Calculated properties

r2SCAN gives H interstitial in 1:1:1 (In:Sn:Zn) amorphous In-Sn-Zn oxide (site mean) (remark: a learned potential made the glass; not checked against measurements; the RPA puts such levels lower in energy; some of its traps are shallow in r2SCAN, and may ionise in a larger cell) a transition level below conduction band (+1/-1) of -1.08 eV and a transition level below conduction band (+1/-1, after any downhill hop at each charge) of -1.12 eV.